Simulation summary

## tetragonal VFr2Br6 in I4/mmm, tetragonal
r2SCAN+U+rVV10 results
net moment: 0.11 μB/atom

## triclinic In3La5S in P-1, triclinic
DFT-r2SCAN results
net moment: 0.07 μB/atom

## monoclinic UCs3Cl6 in P21/c, monoclinic
r2SCAN+U results
net moment: 0.30 μB/atom

## orthorhombic CuPb3O4 in Cmcm, orthorhombic
r2SCAN+rVV10 results
net moment: 0.00 μB/atom

## cubic FeMgSr2O6 in Fm-3m, cubic
r2SCAN+U results
net moment: 0.40 μB/atom

## rhombohedral CrTl2KBr6 in R-3, rhombohedral
r2SCAN+U+rVV10 results
net moment: 0.30 μB/atom

## Ce3ONSe2 in C2/m
DFT-r2SCAN results
net moment: 0.43 μB/atom

## monoclinic Pt4NiMo in P2/c, monoclinic
DFT-r2SCAN results
net moment: 0.00 μB/atom

## tetragonal Co5Ta3B2 in P4/mbm, tetragonal
DFT-r2SCAN results
net moment: 0.00 μB/atom

## tetragonal AuRh2Zr in P4/mmm, tetragonal
DFT-r2SCAN results
net moment: 0.09 μB/atom

## MoFe2Ni in I-4m2
DFT-r2SCAN results
net moment: 0.92 μB/atom

## tetragonal IrZnSbO6 in P42nm, tetragonal
DFT-r2SCAN results
net moment: 0.00 μB/atom

## monoclinic AlRuY4 in C2/c, monoclinic
DFT-r2SCAN results
net moment: 0.06 μB/atom

## monoclinic CrScF5 in P21/c, monoclinic
r2SCAN+U results
net moment: 0.57 μB/atom

## trigonal UGaCsI6 in P-31c, trigonal
r2SCAN+U results
net moment: 0.00 μB/atom

## trigonal Eu2H3Br in P-3m1, trigonal
DFT-r2SCAN results
net moment: 2.33 μB/atom

## monoclinic VPaPbO5 in C2/c, monoclinic
DFT-r2SCAN results
net moment: 0.25 μB/atom

## tetragonal HgCu2Ba3O6 in P4/mmm, tetragonal
DFT-r2SCAN results
net moment: 0.00 μB/atom

## triclinic LiNpO6As in P-1, triclinic
DFT-r2SCAN results
net moment: 0.11 μB/atom

## double perovskite WCuSr2O6
DFT-r2SCAN results
net moment: 0.00 μB/atom

## monoclinic PuLaNIBr2 in C2/m, monoclinic
r2SCAN+rVV10 results
net moment: 0.00 μB/atom

## monoclinic FeAgCl5 in C2/c, monoclinic
r2SCAN+U+rVV10 results
net moment: 0.00 μB/atom

## tetragonal FeTa2 in I4/mmm, tetragonal
DFT-r2SCAN results
net moment: 0.28 μB/atom

## monoclinic TcInLi4O6 in C2, monoclinic
DFT-r2SCAN results
net moment: 0.17 μB/atom